First-principles data

Q: What does r²SCAN give for cubic argentous oxide (space group Pn-3m)?
A: The electric field gradient (EFG) V<sub>zz</sub> at silver nuclei is -19.3 ×10²¹ V/m², the EFG asymmetry parameter η at the Ag site is 0.00 and the electric field gradient (EFG) V<sub>zz</sub> at oxygen nuclei is 0.00 ×10²¹ V/m².

Task: estimate the r²SCAN result for WRh<sub>5</sub>Ga<sub>4</sub> (space group P4/mmm).
Answer: B<sub>0</sub> 232 GPa

Q: What does r²SCAN give for HfPtAu<sub>2</sub> (space group Pmmn)?
A: The interband ε<sub>2</sub> at 0.5 eV is 47, the interband ε<sub>2</sub> at 0.75 eV is 28, the interband ε<sub>2</sub> at 1 eV is 24, the interband ε<sub>2</sub> at 1.25 eV is 19, the interband ε<sub>2</sub> at 1.5 eV is 16 and the interband ε<sub>2</sub> at 2 eV is 14.

Task: estimate the r²SCAN result for Sc<sub>5</sub>Pd<sub>2</sub>In<sub>4</sub> (space group Pbam).
Answer: electric field gradient (EFG) V<sub>zz</sub> at palladium nuclei 9.74 ×10²¹ V/m², EFG asymmetry parameter η at the Pd site 0.30, absolute value of the nuclear quadrupole coupling constant of palladium 155 MHz and highest nuclear quadrupole resonance frequency of palladium 45.8 MHz